r2SCAN predicts that a (0 0 1)-oriented surface of AgBiSr (Pnma, no. 62) (12.7 Å thin film) (remark: doubtful: it includes the strain energy of another functional's geometry) has a surface energy per unit area of 0.76 J m⁻².
r2SCAN predicts that a (1 1 0)-oriented surface of AgF6NiRb2 (Fm-3m, no. 225) (5.9 Å thin film) has a surface energy per unit area of 0.50 J m⁻².
PBEsol+D3(BJ) predicts that a (0 0 1)-oriented surface of bismuth dioxide (C2/c, no. 15) (9.3 Å thin film) (remark: doubtful: it includes the strain energy of another functional's geometry) has a surface energy per unit area of 1.45 J m⁻².
r2SCAN predicts that the (10-10) surface of Au2Cu (P-62m) (6.5 Å film) has a surface energy per unit area of 1.13 J m⁻².
r2SCAN+D3(BJ) gives a (10-10)-oriented surface of BiInO2 (P6_3/mmc, no. 194) (5.8 Å thin film) (remark: doubtful: it includes the strain energy of another functional's geometry) a surface energy per unit area of 0.84 J m⁻².
r2SCAN predicts that a (1 0 0)-oriented surface of Co2InNb2 (P4/mbm, no. 127) (10.5 Å thin film) has a surface energy per unit area of 2.26 J m⁻².
HSE06 gives a (1 0 0)-oriented surface of MoTi (Pmmn, no. 59) (6.6 Å thin film) (remark: doubtful: it includes the strain energy of another functional's geometry) a surface energy per unit area of 2.56 J m⁻².
PBEsol predicts that the (110) surface of Hf2ZrCoCu2Al3 (Amm2) (5.6 Å film) has a surface energy per unit area of 2.39 J m⁻².
HSE06 predicts that the (10-10) surface of Sr2Au3Al6 (P-62m) (20.6 Å film) (remark: doubtful: it includes the strain energy of another functional's geometry) has a surface energy per unit area of 0.99 J m⁻².
HSE06 predicts that a (1 0 0)-oriented surface of GaHfPdRu (I-4m2, no. 119) (10.5 Å thin film) (remark: doubtful: it includes the strain energy of another functional's geometry) has a surface energy per unit area of 2.10 J m⁻².
optB88-vdW predicts that a (10-10)-oriented surface of ordered Pb2CdSe2.5Te0.5 (P-3m1, no. 164) (11.0 Å thin film) has a surface energy per unit area of 0.52 J m⁻².
r2SCAN+SOC gives a (11-20)-oriented surface of ordered RhZn2Ge0.5Si0.5 (P-6m2, no. 187) (10.2 Å thin film) (remark: doubtful: it includes the strain energy of another functional's geometry) a surface energy per unit area of 1.40 J m⁻².
PBEsol gives a (0 1 0)-oriented surface of ordered Hf0.5Zr0.5WC2 (C2/m, no. 12) (7.9 Å thin film) a surface energy per unit area of 3.21 J m⁻².
r2SCAN gives a (0 1 0)-oriented surface of strontium peroxide (Immm, no. 71) (10.9 Å thin film) a surface energy per unit area of 0.89 J m⁻².
r2SCAN+D3(BJ)-ATM gives the (110) surface of RhAg3Zn4 (P4/mmm) (10.8 Å film) (remark: doubtful: it includes the strain energy of another functional's geometry) a surface energy per unit area of 1.42 J m⁻².
r2SCAN predicts that the (110) surface of Ba5Ga (P4/mmm) (11.7 Å film) has a surface energy per unit area of 0.35 J m⁻².